Simulation summary

Mg2SiO4 [P-3m1], +2% uniaxial strain along [0001], other dimensions held
functional: PBE+D3(BJ)
hole mass (harmonic mean over directions): 3.572 m_e

ordered Sn$_{0.2}$Si$_{0.8}$C [R3m], under +1.5% shear between [1-100] and [0001]
functional: GFN1-xTB (tight binding)
hole mass (harmonic mean over directions): 1.158 m_e
energy relative to the unstrained cell: 0.760 meV/atom
shear stress: 1.392 GPa

ordered Ga$_{0.5}$Al$_{0.5}$P [Cm]
functional: revPBE+D3
hole mass (harmonic mean over directions): 0.346 m_e

ilmenite-type magnesium metastannate
functional: DFT-PBEsol
hole mass (harmonic mean over directions): 1.855 m_e

TiSn$_{2}$Ba$_{3}$O$_{9}$ [P4/mmm]
functional: BLYP
hole mass (harmonic mean over directions): 1.880 m_e

ZnBaNF [P4/nmm]
functional: PBE+D3
hole mass (harmonic mean over directions): 0.841 m_e

HfGe3O8 [C2/m], on the lattice of TiGe3O8
functional: mBJ
hole mass (harmonic mean over directions): 1.691 m_e

Ga4SeS3 [P-6m2]
functional: GLLB-SC
hole mass (harmonic mean over directions): 0.432 m_e

ordered Hf$_{0.25}$Ti$_{0.75}$O$_{2}$ [C222], [100] axis strained uniaxially by +0.75%
functional: DFT-PBEsol
remark: doubtful
hole mass (harmonic mean over directions): 2.375 m_e

NbHfCaNaO$_{6}$ [F-43m]
functional: DFT (LDA)
remark: doubtful
hole mass (harmonic mean over directions): 1.432 m_e

ordered Sn$_{0.5}$Ge$_{0.5}$O$_{2}$ [Pnc2], (001) in-plane biaxial strain of -3%
functional: DFT-r2SCAN
remark: doubtful
hole mass (harmonic mean over directions): 3.311 m_e

In2GaAlN4 [Pm]
functional: DFT-PBEsol
hole mass (harmonic mean over directions): 0.289 m_e

MoWSe$_{2}$Te$_{2}$ [P3m1], 1.5 GPa
functional: GLLB-SC
hole mass (harmonic mean over directions): 1.006 m_e

Zn3GeO4 [R3m]
functional: DFT (LDA)
remark: doubtful
hole mass (harmonic mean over directions): 3.029 m_e

LuScO$_{3}$ [P2$_{1}$/m]
functional: DFT (LDA)
hole mass (harmonic mean over directions): 0.952 m_e

Sn2GeSi5 [Cmm2]
functional: DFT-PBEsol
remark: doubtful: the gap is so narrow that the bands may be inverted
hole mass (harmonic mean over directions): 0.157 m_e

SnTiPb$_{2}$O$_{6}$ [I4mm], (001)-plane biaxial strain: +1.5%, cell clamped out of plane
functional: revPBE
hole mass (harmonic mean over directions): 0.875 m_e
energy relative to the unstrained cell: 4.445 meV/atom
mean in-plane stress, positive in tension: 3.029 GPa

Sn2Ge2SeTe3 [Cm], -2% uniaxial strain along [001]
functional: DFT-PBE
remark: doubtful: the gap is so narrow that the bands may be inverted
hole mass (harmonic mean over directions): 0.251 m_e

AlScYN$_{3}$ [P3m1]
functional: DFT-PBE
hole mass (harmonic mean over directions): 0.423 m_e

tin dioxide [P6$_{2}$22]
functional: DFT-PBEsol
remark: doubtful
hole mass (harmonic mean over directions): 5.470 m_e

GaSBr [Pmmn]
functional: vdW-DF-cx
hole mass (harmonic mean over directions): 0.694 m_e

lithium bismuthate [R-3c], 2.5 GPa
functional: revTPSS
remark: doubtful
hole mass (harmonic mean over directions): 2.614 m_e

Zr$_{2}$ScNaO$_{6}$ [I-42m]
functional: BLYP
hole mass (harmonic mean over directions): 1.298 m_e

TaBiPb$_{2}$O$_{6}$ [Amm2]
functional: DFT-PBE
hole mass (harmonic mean over directions): 0.579 m_e

Al$_{7}$P$_{4}$As$_{2}$Sb [Cm]
functional: DFT-PBEsol
hole mass (harmonic mean over directions): 0.348 m_e

HfSnSi2O8 [Pm], +1% biaxial strain in the (001) plane
functional: DFT-r2SCAN
hole mass (harmonic mean over directions): 1.690 m_e

strontium titanate [Imma]
functional: DFT-PBE
remark: doubtful
hole mass (harmonic mean over directions): 1.454 m_e

SnPb$_{2}$O$_{3}$ [P2$_{1}$/m]
functional: rev-vdW-DF2
hole mass (harmonic mean over directions): 1.243 m_e

HfSn2SiO8 [Cmmm], -1.5% biaxial strain in the (001) plane
functional: DFT-PBEsol
hole mass (harmonic mean over directions): 1.726 m_e
energy relative to the unstrained cell: 6.288 meV/atom
mean in-plane stress, positive in tension: -5.832 GPa

β-potassium carbonate, +1.5% strain along the [010] axis, no transverse cell relaxation
functional: DFT-PBE
remark: doubtful
hole mass (harmonic mean over directions): 4.506 m_e

yttrium niobate [P-4m2], 8 GPa
functional: DFT-PBE
hole mass (harmonic mean over directions): 1.477 m_e

AgNa$_{3}$H$_{4}$O$_{4}$ [Cm], [010] axis strained uniaxially by -2.25%
functional: RPBE
remark: doubtful
hole mass (harmonic mean over directions): 2.694 m_e